[r2SCAN meta-GGA] SrGaAs (Pnma, no. 62): net magnetic moment = 0.0 μB per atom
[r2SCAN+rVV10] Na2VO3 (Pnma) (remark: the magnetic order is undecided): net magnetic moment = 0.2 μB per atom
[r2SCAN meta-GGA] PrRhAl (Pnma) (remark: 4f moments left out): net magnetic moment = 0.0 μB per atom
[r2SCAN+rVV10] RhBiSb (P2₁/c, no. 14): net magnetic moment = 0.0 μB per atom
[HSE06 hybrid DFT] luzonite-type In₀.₇₅Ga₀.₂₅As (P4̄3m, no. 215): net magnetic moment = 0.0 μB per atom
[r2SCAN meta-GGA] BaGeF₆ (R3̄m, no. 166): net magnetic moment = 0.0 μB per atom
[r2SCAN meta-GGA] Ca₈Nb₇SbO₂₄(O₂)₄ (P1, no. 1): net magnetic moment = 0.0 μB per atom
[r2SCAN+D4] ScTa₂S₆ (C2/m, no. 12): net magnetic moment = 0.0 μB per atom
[r2SCAN meta-GGA] Nb₂Ga₅ (P4/mbm, no. 127): net magnetic moment = 0.0 μB per atom
[r2SCAN meta-GGA] Zr3PdGa3 (Cmcm): net magnetic moment = 0.0 μB per atom
[r2SCAN+rVV10] Ba₂Ag₂Te₃ (C2/m, no. 12): net magnetic moment = 0.0 μB per atom
[r2SCANh] Ag₂CdSiO₄ (I4̄, no. 82): net magnetic moment = 0.0 μB per atom
[r2SCAN+U] K2NiF4-type Ca₂SiO₄: net magnetic moment = 0.0 μB per atom
[r2SCAN meta-GGA] LaIr2Si2 (P4/nmm): net magnetic moment = 0.0 μB per atom
[rev-vdW-DF2] Y4C2Cl (R-3m): net magnetic moment = 0.0 μB per atom
[r2SCAN meta-GGA] VCr2B4 (Immm): net magnetic moment = 0.0 μB per atom
[r2SCAN meta-GGA] Mn₃SiC (R3̄m, no. 166): net magnetic moment = 0.0 μB per atom
[HSE06 hybrid DFT] Cu₃FeS₄ (I4̄2m, no. 121): net magnetic moment = 0.4 μB per atom
[r2SCAN meta-GGA] olivine Cd₂GeO₄: net magnetic moment = 0.0 μB per atom
[r2SCAN meta-GGA] Y5Ga2O2 (Imma): net magnetic moment = 0.0 μB per atom
[vdW-DF-cx] RhAs₂ (P2₁/c, no. 14): net magnetic moment = 0.0 μB per atom
[r2SCANh] Ba3GeO5 (I4/mcm): net magnetic moment = 0.0 μB per atom
[r2SCAN meta-GGA] Fe₄CoGa (P4/mmm, no. 123): net magnetic moment = 2.0 μB per atom
[r2SCAN meta-GGA] ZrPt₅As (P4/mmm, no. 123): net magnetic moment = 0.0 μB per atom